Relaxed structures from a DFT study of the reaction O-BMe2* + NH3 → O-BMe(NH2)* + CH4 (co-reactant's ligand exchange; following O-H* + BMe3 → O-BMe2* + CH4; the grafted B is bonded to one O of the surface) on α-cristobalite SiO2(101) with 4.9 single silanols per nm²

They can include metastable forms, forms that only their symmetry keeps from distorting, and reference structures, such as a clean host or a free molecule. Many lattices were held, and may come from another functional. Learned potentials proposed many of the starting structures, and made any amorphous part.

A slab (1 B, 2 C, 24 H, 1 N, 64 O and 32 Si atoms), relaxed in r2SCAN+rVV10 with the first 40 atoms held:
124
Lattice="12.8567 0 0 -2.0524 12.6918 0 0 0 25" pbc="T T F"
H 7.08 2.814 6
H 3.353 5.987 6
H -0.375 9.16 6
H 8.755 12.333 6
H 1.73 0.184 6.474
H 10.859 3.357 6.474
H 7.132 6.53 6.474
H 3.405 9.703 6.474
O 5.86 1.102 7.332
O 2.133 4.275 7.332
O 11.262 7.448 7.332
O 7.535 10.621 7.332
Si 6.589 2.542 7.355
Si 2.862 5.715 7.355
Si -0.866 8.888 7.355
Si 8.264 12.061 7.355
Si 2.254 0.294 7.843
O 9.266 0.518 7.774
Si 11.383 3.467 7.843
O 5.539 3.691 7.774
Si 7.656 6.64 7.843
O 1.812 6.864 7.774
Si 3.929 9.813 7.843
O 10.942 10.037 7.774
O 0 2.816 7.898
O 9.129 5.989 7.898
O 5.402 9.162 7.898
O 1.675 12.335 7.898
Si 5.232 0.017 8.345
O 2.383 1.84 8.29
Si 1.505 3.19 8.345
O 11.512 5.013 8.29
Si 10.634 6.363 8.345
O 7.785 8.186 8.29
Si 6.907 9.536 8.345
O 4.058 11.358 8.29
O 7.806 2.577 8.414
O 4.078 5.75 8.414
O 0.351 8.923 8.414
O 9.48 12.096 8.414
Si 9.105 1.72 8.849
Si 10.774 11.235 8.849
O 10.41 2.673 8.868
Si 5.381 4.894 8.854
O 6.683 5.849 8.866
Si 1.651 8.067 8.857
O 2.957 9.018 8.864
O -0.778 12.191 8.869
O 5.254 0.65 9.834
O 1.518 3.796 9.842
O 10.674 7.011 9.82
O 6.949 10.185 9.819
O 8.902 1.144 10.344
O 10.511 10.643 10.326
O 5.205 4.336 10.362
O 1.467 7.507 10.363
O 9.278 5.286 11.212
O 5.506 8.486 11.201
O 1.733 11.667 11.199
Si 4.588 0.375 11.283
O 0.094 2.154 11.343
Si 0.892 3.565 11.307
Si 10.013 6.729 11.257
Si 6.283 9.906 11.253
O 3.601 1.606 11.648
O -0.117 4.78 11.647
O 8.952 7.895 11.603
O 5.251 11.096 11.601
Si 11.055 10.79 11.841
Si 9.399 1.322 11.872
Si 5.707 4.542 11.89
Si 1.946 7.735 11.898
O -0.333 10.151 11.95
O 10.863 0.67 12.076
O 7.184 3.937 12.122
O 3.42 7.115 12.131
O 9.544 2.879 12.282
O 5.8 6.104 12.294
O 2.052 9.291 12.299
Si 1.164 10.652 12.348
O -1.682 12.35 12.26
O 5.758 0.363 12.41
Si 12.406 1.038 12.377
O 2.07 3.585 12.414
Si 8.737 4.275 12.365
O 11.168 6.772 12.388
Si 4.967 7.485 12.365
O 7.442 9.918 12.382
Si 8.744 9.03 12.744
Si 5.044 12.217 12.749
O 8.346 0.552 12.825
Si 3.413 2.751 12.778
O 4.682 3.741 12.848
Si -0.358 5.933 12.761
O 0.909 6.926 12.847
O 10.034 10.002 12.826
O 1.238 11.443 13.714
O 8.971 4.984 13.818
O 5.189 8.225 13.807
O -0.204 1.678 13.866
H 9.883 4.958 14.144
O -0.727 5.25 14.197
H 6.094 8.19 14.151
O 8.386 8.315 14.164
H 4.888 10.523 14.191
O 4.863 11.491 14.2
O 3.236 2.106 14.268
H 8.715 7.417 14.293
H 2.388 1.657 14.383
H -0.201 4.493 14.473
H 12.52 1.077 14.607
B 1.198 11.27 15.177
H 4.213 0.575 15.251
H 0.93 9.051 15.328
H 2.626 9.502 15.257
H 3.274 12.047 15.257
H -1.025 11.155 15.417
H 1.605 0.127 15.493
N 2.369 12.342 15.638
C 1.652 9.807 15.662
C -0.207 11.785 15.787
H 2.453 12.422 16.647
H 1.708 9.716 16.754
H -0.251 11.748 16.882

A slab (1 B, 2 C, 24 H, 1 N, 64 O and 32 Si atoms), relaxed in r2SCAN+rVV10 with the first 40 atoms held:
124
Lattice="12.8567 0 0 -2.0524 12.6918 0 0 0 25" pbc="T T F"
H 7.08 2.814 6
H 3.353 5.987 6
H -0.375 9.16 6
H 8.755 12.333 6
H 1.73 0.184 6.474
H 10.859 3.357 6.474
H 7.132 6.53 6.474
H 3.405 9.703 6.474
O 5.86 1.102 7.332
O 2.133 4.275 7.332
O 11.262 7.448 7.332
O 7.535 10.621 7.332
Si 6.589 2.542 7.355
Si 2.862 5.715 7.355
Si -0.866 8.888 7.355
Si 8.264 12.061 7.355
Si 2.254 0.294 7.843
O 9.266 0.518 7.774
Si 11.383 3.467 7.843
O 5.539 3.691 7.774
Si 7.656 6.64 7.843
O 1.812 6.864 7.774
Si 3.929 9.813 7.843
O 10.942 10.037 7.774
O 0 2.816 7.898
O 9.129 5.989 7.898
O 5.402 9.162 7.898
O 1.675 12.335 7.898
Si 5.232 0.017 8.345
O 2.383 1.84 8.29
Si 1.505 3.19 8.345
O 11.512 5.013 8.29
Si 10.634 6.363 8.345
O 7.785 8.186 8.29
Si 6.907 9.536 8.345
O 4.058 11.358 8.29
O 7.806 2.577 8.414
O 4.078 5.75 8.414
O 0.351 8.923 8.414
O 9.48 12.096 8.414
Si 9.107 1.721 8.846
Si 1.651 8.066 8.848
Si 10.776 11.237 8.847
O 10.411 2.675 8.867
Si 5.38 4.892 8.854
O 6.681 5.849 8.866
O 2.954 9.02 8.867
O -0.776 12.191 8.869
O 5.258 0.65 9.832
O 1.519 3.81 9.837
O 10.683 7.018 9.817
O 6.916 10.163 9.834
O 8.915 1.144 10.339
O 1.455 7.473 10.337
O 10.535 10.643 10.328
O 5.207 4.306 10.351
O 9.261 5.309 11.193
O 1.759 11.689 11.246
Si 4.617 0.403 11.293
O 0.149 2.148 11.341
Si 0.914 3.577 11.311
Si 10.016 6.739 11.252
O 5.503 8.529 11.324
Si 6.296 9.941 11.308
O 3.609 1.619 11.646
O 8.975 7.918 11.602
O -0.109 4.775 11.668
O 5.311 11.16 11.675
Si 11.081 10.8 11.841
Si 9.436 1.346 11.856
Si 5.729 4.522 11.872
Si 1.974 7.687 11.855
O -0.301 10.161 11.958
O 10.897 0.678 12.054
O 7.204 3.903 12.091
O 3.43 7.031 12.067
O 9.604 2.909 12.237
O 5.835 6.087 12.238
O 2.106 9.254 12.222
Si 8.75 4.276 12.338
Si 1.214 10.597 12.311
O -1.642 12.358 12.255
O 5.779 0.408 12.416
Si 12.435 1.044 12.369
O 2.1 3.613 12.409
O 11.169 6.753 12.387
Si 4.96 7.439 12.396
O 7.49 9.94 12.401
O 8.388 0.622 12.836
Si 3.429 2.76 12.784
Si -0.346 5.942 12.769
O 0.921 6.94 12.831
Si 8.782 9.04 12.759
O 10.076 10.014 12.834
Si 5.077 12.291 12.816
O 4.71 3.735 12.851
O 8.964 4.976 13.8
O 1.316 11.271 13.769
O -0.19 1.682 13.861
O 5.029 8.01 13.909
H 9.865 4.936 14.152
O -0.683 5.316 14.235
O 8.478 8.323 14.184
H 5.867 8.362 14.231
O 3.233 2.102 14.263
H 8.694 7.386 14.258
O 4.929 11.625 14.273
H 2.344 1.754 14.411
H 2.674 5.571 14.476
H 12.233 1.232 14.592
H 0.024 4.843 14.686
H 4.132 11.84 14.796
H 2.859 9.046 15.018
B 1.886 11.005 15
H 4.264 0.383 15.332
H 1.137 8.948 15.338
C 2.472 5.473 15.542
C 2.032 9.544 15.541
N 2.395 12.14 15.679
H 2.133 4.458 15.762
H 1.718 6.204 15.836
H 3.391 5.661 16.097
H 2.251 9.487 16.611
H 2.681 12.104 16.644

A slab (1 B, 2 C, 24 H, 1 N, 64 O and 32 Si atoms), relaxed in r2SCAN+rVV10 with the first 40 atoms held:
124
Lattice="12.8567 0 0 -2.0524 12.6918 0 0 0 25" pbc="T T F"
H 7.08 2.814 6
H 3.353 5.987 6
H -0.375 9.16 6
H 8.755 12.333 6
H 1.73 0.184 6.474
H 10.859 3.357 6.474
H 7.132 6.53 6.474
H 3.405 9.703 6.474
O 5.86 1.102 7.332
O 2.133 4.275 7.332
O 11.262 7.448 7.332
O 7.535 10.621 7.332
Si 6.589 2.542 7.355
Si 2.862 5.715 7.355
Si -0.866 8.888 7.355
Si 8.264 12.061 7.355
Si 2.254 0.295 7.843
O 9.267 0.518 7.774
Si 11.383 3.467 7.843
O 5.539 3.691 7.774
Si 7.656 6.64 7.843
O 1.812 6.864 7.774
Si 3.929 9.813 7.843
O 10.941 10.037 7.774
O 0 2.816 7.898
O 9.129 5.989 7.898
O 5.402 9.162 7.898
O 1.675 12.335 7.898
Si 5.232 0.017 8.345
O 2.383 1.84 8.29
Si 1.505 3.19 8.345
O 11.512 5.013 8.29
Si 10.634 6.363 8.345
O 7.785 8.186 8.29
Si 6.907 9.536 8.345
O 4.058 11.358 8.29
O 7.806 2.577 8.414
O 4.078 5.75 8.414
O 0.351 8.923 8.414
O 9.481 12.096 8.414
Si 9.109 1.723 8.846
O 10.409 2.679 8.864
Si 5.378 4.89 8.855
O 6.679 5.848 8.865
Si 1.649 8.067 8.853
O 2.957 9.016 8.867
Si 10.776 11.237 8.852
O -0.773 12.188 8.867
O 5.274 0.631 9.837
O 1.54 3.838 9.82
O 10.669 7.013 9.819
O 6.902 10.157 9.839
O 8.945 1.149 10.347
O 5.19 4.303 10.35
O 10.528 10.667 10.341
O 1.434 7.504 10.353
O 0.143 2.117 11.217
O 9.181 5.352 11.196
O 1.785 11.627 11.237
Si 4.607 0.356 11.28
Si 0.89 3.555 11.263
Si 9.989 6.755 11.252
O 5.483 8.514 11.323
Si 6.27 9.93 11.305
O 3.583 1.565 11.601
O -0.16 4.734 11.608
O 8.976 7.962 11.597
O 5.272 11.149 11.668
Si 9.452 1.393 11.864
Si 5.667 4.496 11.888
Si 1.909 7.679 11.89
Si 11.072 10.831 11.858
O -0.319 10.18 11.969
O 10.911 0.764 12.13
O 7.151 3.904 12.124
O 3.384 7.056 12.095
O 9.566 2.961 12.231
Si 8.692 4.314 12.348
O 5.764 6.062 12.272
O -1.642 12.389 12.269
O 5.76 0.39 12.423
Si 12.47 1.096 12.368
O 2.056 3.584 12.382
O 11.144 6.736 12.385
Si 4.92 7.432 12.398
O 2.026 9.224 12.351
O 7.454 9.958 12.41
Si 1.186 10.626 12.378
Si 3.358 2.689 12.747
Si -0.397 5.865 12.745
O 8.39 0.639 12.821
O 4.636 3.682 12.835
O 0.877 6.857 12.832
Si 8.764 9.073 12.758
O 10.043 10.057 12.842
Si 5.081 12.318 12.774
O -0.148 1.795 13.823
O 8.918 5.013 13.806
O 1.341 11.37 13.782
O 5.032 8.043 13.904
H 9.825 4.971 14.145
H 0.765 1.76 14.152
O 2.992 1.965 14.158
O -0.754 5.143 14.163
H 5.929 8.18 14.237
O 8.421 8.345 14.173
H 3.315 1.062 14.297
H -0.406 4.253 14.3
H 8.737 7.44 14.29
O 4.938 11.693 14.281
H 0.152 8.871 14.589
H 2.805 9.202 14.629
H 5.749 11.715 14.797
H 3.507 10.61 15.068
H -0.872 10.154 15.22
B 1.28 10.777 15.156
C 0.113 9.684 15.328
N 2.727 9.98 15.283
H 2.153 12.638 16.124
H 2.862 9.605 16.218
H 0.39 12.544 16.208
H 0.122 9.212 16.318
C 1.308 11.946 16.255
H 1.365 11.566 17.282

A slab (1 B, 2 C, 24 H, 1 N, 64 O and 32 Si atoms), relaxed in r2SCAN+rVV10 with the first 40 atoms held:
124
Lattice="12.8567 0 0 -2.0524 12.6918 0 0 0 25" pbc="T T F"
H 7.08 2.814 6
H 3.353 5.987 6
H -0.375 9.16 6
H 8.755 12.333 6
H 1.73 0.184 6.474
H 10.859 3.357 6.474
H 7.132 6.53 6.474
H 3.405 9.703 6.474
O 5.86 1.102 7.332
O 2.133 4.275 7.332
O 11.262 7.448 7.332
O 7.535 10.621 7.332
Si 6.589 2.542 7.355
Si 2.862 5.715 7.355
Si -0.866 8.888 7.355
Si 8.264 12.061 7.355
Si 2.254 0.295 7.843
O 9.267 0.518 7.774
Si 11.383 3.467 7.843
O 5.539 3.691 7.774
Si 7.656 6.64 7.843
O 1.812 6.864 7.774
Si 3.929 9.813 7.843
O 10.941 10.037 7.774
O 0 2.816 7.898
O 9.129 5.989 7.898
O 5.402 9.162 7.898
O 1.675 12.335 7.898
Si 5.232 0.017 8.345
O 2.383 1.84 8.29
Si 1.505 3.19 8.345
O 11.512 5.013 8.29
Si 10.634 6.363 8.345
O 7.785 8.186 8.29
Si 6.907 9.536 8.345
O 4.058 11.358 8.29
O 7.806 2.577 8.414
O 4.078 5.75 8.414
O 0.351 8.923 8.414
O 9.481 12.096 8.414
Si 9.105 1.72 8.85
O 10.409 2.674 8.865
Si 5.378 4.892 8.857
O 6.682 5.846 8.866
Si 1.651 8.069 8.861
O 2.958 9.017 8.865
Si 10.775 11.238 8.852
O -0.774 12.189 8.867
O 5.294 0.634 9.83
O 1.531 3.811 9.835
O 10.659 7.002 9.824
O 6.93 10.176 9.823
O 8.901 1.15 10.348
O 10.522 10.674 10.344
O 5.179 4.336 10.365
O 1.454 7.538 10.377
O 0.053 2.146 11.238
O 9.183 5.329 11.216
O 5.474 8.49 11.22
O 1.721 11.671 11.204
Si 4.589 0.374 11.252
Si 0.86 3.553 11.276
Si 9.975 6.745 11.256
Si 6.253 9.913 11.256
O 3.583 1.612 11.52
O -0.138 4.777 11.613
O 8.953 7.949 11.589
O 5.224 11.113 11.59
Si 9.367 1.36 11.884
Si 5.63 4.532 11.911
Si 1.894 7.759 11.925
Si 11.025 10.852 11.873
O -0.364 10.217 12.027
O 10.833 0.739 12.126
O 7.111 3.943 12.159
O 3.371 7.154 12.172
O 9.483 2.923 12.276
O 5.715 6.092 12.322
O -1.705 12.414 12.282
O 5.723 0.378 12.413
Si 12.38 1.107 12.373
O 2.011 3.528 12.417
Si 8.663 4.311 12.374
O 11.127 6.748 12.39
Si 4.924 7.498 12.389
O 1.992 9.314 12.351
O 7.405 9.935 12.39
Si 1.144 10.698 12.381
Si 3.354 2.671 12.723
Si 8.721 9.064 12.745
Si 5.017 12.233 12.742
O 8.307 0.577 12.82
O 4.59 3.708 12.844
Si -0.397 5.903 12.751
O 0.849 6.928 12.845
O 9.99 10.062 12.839
O 1.256 11.547 13.736
O -0.274 1.809 13.835
O 8.906 5.023 13.824
O 5.174 8.243 13.824
H 3.082 0.841 13.91
O 3.125 1.802 14.091
H 0.591 1.679 14.244
H 9.816 4.986 14.153
O -0.745 5.17 14.165
H 6.087 8.209 14.151
O 8.366 8.323 14.153
H 4.903 10.525 14.174
O 4.831 11.491 14.186
H -0.411 4.272 14.286
H 8.686 7.419 14.266
H 0.894 8.982 15.118
H 2.601 9.397 15.102
B 1.21 11.203 15.197
H 3.307 11.955 15.297
H -1.014 11.15 15.428
C 1.63 9.688 15.521
H 4.275 0.468 15.63
H 1.683 0.072 15.718
N 2.424 12.171 15.779
C -0.167 11.694 15.864
H 1.67 9.498 16.601
H 2.558 12.028 16.776
H -0.205 11.509 16.944
